First-principles data

Formula & Symmetry & Theory & Result \\
\hline
Na$_2$MnGeO$_4$ & Pc & r²SCAN+U & E(VB) − E(VB−1) in the spin channel of the valence-band maximum 0.00 eV \\
Tl$_2$MgSnO$_6$ & R3 & DFT (r2SCAN) & 5p orbital population per Sn atom (occupied states) 0.9; Sn 5p-band center vs. VBM (occupied states) -3.47 eV; 2p orbital population per O atom (occupied states) 5.0; O 2p-band center vs. VBM (occupied states) -1.90 eV \\
KRhPaS$_3$ & Cmcm & DFT (r2SCAN) & density of electronic states at ε$_F$ 0.16 per eV per atom \\
NaMnPuBr6 & P-31c & r²SCAN+U+rVV10 & net spin moment 0.0 μ_B/atom \\
Ca$_2$ZrPt$_3$Si$_4$ & P-4m2 & DFT (r2SCAN) & 4d orbital population per Zr atom (occupied states) 3.2; band center ε_4d − E$_F$ of occupied Zr states -2.21 eV; 5d orbital population per Pt atom (occupied states) 9.0; band center ε_5d − E$_F$ of occupied Pt states -4.21 eV; 3p orbital population per Si atom (occupied states) 3.1; band center ε_3p − E$_F$ of occupied Si states -3.33 eV \\
C$_{15}$H$_{18}$N$_2$O$_4$S & P-1 & hybrid DFT (HSE06) & calculated minimum direct energy gap 3.83 eV; calculated electronic band gap E$_g$ with SOC included 3.79 eV \\
Na$_2$CaPuF$_8$ & I-4m2 & DFT (r2SCAN) & J$_s$ 0.29 T \\
KBiHgS$_3$ & P2$_1$/m & r²SCAN+rVV10 shifted to the HSE06 gap & n (λ = 589 nm, E at 26° to c) 2.64; real part of the refractive index at 589 nm with the electric field 36° off the a axis 2.78; refractive index n$_b$ at 589 nm 3.06 \\
Zn2P2S6 & C2/m & r²SCAN+SOC & spin splitting of the valence band 0.00 meV; linear spin-splitting coefficient for holes 0.00 eV Å; spin splitting Δ$_{CB}$ 0.00 meV; spin-splitting strength α in the conduction band 0.00 eV Å \\
CePtAl$_4$Ge$_2$ & R-3m & DFT (r2SCAN) & maximum spin moment within an atomic sphere 1.01 μ_B \\
NiPtTeO$_6$ & P4$_2$nm & r²SCAN+U shifted to the HSE06 gap & ordinary index n$_o$ at 589 nm (E ⊥ c) 2.42; refractive index along the c axis at 589 nm 2.65 \\
Y2InO4Br & Cmcm & DFT (r2SCAN) & conduction-band effective mass 0.43 m0 \\